Simulation summary

Formula  System  Functional  Remark  Result
a shorted capacitor of wurtzite AlN (0001) between Al(111) electrodes  8 cation planes thick, fcc Al strained to fit the film, abrupt single-domain model, polarized from bottom to top, with one N vacancy in the layer of cation plane 5 from the bottom, one per 58 Å², neutral cell  LDA on r²SCAN+rVV10 geometries  not checked against measurements; an electrode reconstructed  uncorrected vacancy formation energy referenced to N2 at 0 K 5.81 eV
a shorted capacitor of wurtzite Al0.67Sc0.33N (0001) between Ti-ended TiN(111) electrodes  8 cation planes thick, ordered alloy with zigzag chains of the rarer cation, rock-salt TiN strained to fit the film, abrupt single-domain model, polarized from bottom to top, with one N vacancy in the layer of cation plane 7 from the bottom, one per 55 Å², neutral cell  PBEsol with a finer k-mesh on r²SCAN+rVV10 geometries  not checked against measurements; the electrode is strained by up to 5.6%  uncorrected vacancy formation energy referenced to N2 at 0 K 3.91 eV
wurtzite AlN(0001) capacitor with short-circuited W(110) electrodes  8 cation planes thick, bcc W strained to fit the film, abrupt single-domain model, polarized from bottom to top, with one N vacancy in the layer of cation plane 7 from the bottom, one per 42 Å², neutral cell  LDA on r²SCAN+rVV10 geometries  not checked against measurements  uncorrected vacancy formation energy referenced to N2 at 0 K 5.09 eV
polar o-phase (Pca21) Hf0.5Zr0.5O2 (111) layer between two grounded Pt (111) contacts  6 cation planes thick, ordered alloy, fcc Pt strained to fit the film, abrupt single-domain model, polarization counted from cubic fluorite, polarized from bottom to top, with one O vacancy just above cation plane 5 from the bottom (by its place in the cubic fluorite), on a site that is threefold in the bulk, one per 45 Å², neutral cell  PBEsol with a finer k-mesh on r²SCAN+rVV10 geometries  not checked against measurements; an electrode reconstructed; the vacancy moved to another sort of site, and these values are for that one  uncorrected vacancy formation energy referenced to O2 at 0 K 2.97 eV